Calculated properties

RhGaS [#31]; PBEsol; V/N: 15.8 Å^3/atom
AcHgO₆I [#149], biaxial ε∥ = +1%, (101̄0) plane; DD-RSH-CAM; calculated direct gap Eg,dir: 4.744 eV
TiWAlC [#164]; optB88-vdW; enthalpy of formation: -0.45 eV/atom
Ni2MgSb [Fm-3m]; PBEsol (remark: without LO-TO splitting); maximum zone-center phonon frequency (no LO-TO splitting): 283 cm^-1
IrPd [#187]; TM; density of states within about 0.2 eV of the Fermi energy: 1.700 states/eV per atom; mean Fermi speed: 2.865 10⁵ m/s
Al₄P₂AsSb [#156], at the lattice parameters of Ga₄P₂AsSb; M06-2X; calculated energy gap: 3.08 eV
CaNiZn₄ [#187], at the lattice parameters of CaNiCu₄; r2SCAN; intrinsic resistivity at 300 K: 13.2 micro-ohm cm
MgSn₅Te₆ [#12]; r2SCAN; calculated energy gap: 0.31 eV
HfNiRhIn [#216], at the lattice parameters of HfRuRhIn; HSE06 (remark: without LO-TO splitting); maximum zone-center phonon frequency (no LO-TO splitting): 168 cm^-1
Cs₂PuBr₃Cl₃ [#1]; PBEsol; average distance between each Br atom and its closest neighbour: 2.733 Å
AgCa₂GaTe₄ [#121]; r2SCAN (remark: without LO-TO splitting); maximum zone-center phonon frequency (no LO-TO splitting): 208 cm^-1
Ba₃SrSSe₃ [#47]; r2SCAN+D3(BJ)-ATM; reciprocal of the direction-averaged inverse hole effective mass: 0.545 m₀; highest Gamma-point phonon wavenumber of the calculated cell: 195.6 cm^-1; energy relative to the composition-weighted average of Ba₄SSe₃ and Sr₄SSe₃ in their Pmmm forms: 10.99 meV atom⁻¹
LiBiS₂ [#166], biaxial ε∥ = +1.5%, (0001) plane; DD-r2SCANH; calculated energy gap: 2.11 eV
ordered Hf₀.₅Ti₀.₅Ga [#123]; r2SCAN; enthalpy of formation: -0.48 eV/atom
HfTiSi₂S₈ [#119], under uniaxial strain of -2.25% in the [100] direction; PET-MAD-S 1.6 (machine-learned potential); energy relative to the unstrained structure: 3.578 meV atom⁻¹; uniaxial tensile stress (negative in compression): -2.595 GPa
Cd₂Zn₅Se₇ [#160]; PBEsol; V/N: 23.9 Å^3/atom
BaPtSb₂ [#10], at the lattice parameters of BaPtAs₂; HSE06; calculated energy gap: 0.00 eV
Sr2AuP [Fm-3m]; HSE06; calculated direct gap Eg,dir: 1.308 eV
Sc₂MnRu₂Sn [#164]; HSE06; min. optical phonon freq. at Γ (imag. as negative): 117.4 cm^-1
Nb₂TiSiC₄ [#156], under uniaxial strain of +0.8% in the [112̄0] direction; LDA; density of states within about 0.2 eV of the Fermi energy: 0.462 states/eV per atom
Ti₃Co [#71]; PET-OMat-S (machine-learned potential); min. optical phonon freq. at Γ (imag. as negative): 132.5 cm^-1
MoPd₄ [#87], biaxial ε∥ = +1%, (001) plane; MEAM (force field) (remark: without LO-TO splitting); maximum zone-center phonon frequency (no LO-TO splitting): 219 cm^-1
Hf₂ZrGa₃ [#65], biaxial ε∥ = +0.75%, (001) plane; HSE06; V/N: 18.6 Å^3/atom
ordered Sn₀.₆Si₀.₄ [#44]; GFN1-xTB (tight binding); V/N: 28.5 Å^3/atom